* TlMoO2(PO4) (space group Fddd, No. 70): G0W0@r2SCAN (with r2SCAN's spin-orbit coupling added) calculated least direct gap by G0W0 with spin-orbit coupling 5.07 eV, calculated excess of the least direct gap over the band gap by G0W0 with spin-orbit coupling 0.02 eV
* Bi2(SO4)3 (space group R-3, No. 148): G0W0@r2SCAN (with r2SCAN's spin-orbit coupling added) calculated least direct gap by G0W0 with spin-orbit coupling 6.02 eV, calculated excess of the least direct gap over the band gap by G0W0 with spin-orbit coupling 0.00 eV
* Na2MoO4 (space group Cmcm, No. 63): G0W0@r2SCAN (with r2SCAN's spin-orbit coupling added) calculated least direct gap by G0W0 with spin-orbit coupling 7.62 eV, calculated excess of the least direct gap over the band gap by G0W0 with spin-orbit coupling 0.11 eV
* HgSO4 (space group Pmn21): G0W0@r2SCAN (with r2SCAN's spin-orbit coupling added) calculated least direct gap by G0W0 with spin-orbit coupling 4.43 eV, calculated excess of the least direct gap over the band gap by G0W0 with spin-orbit coupling 0.55 eV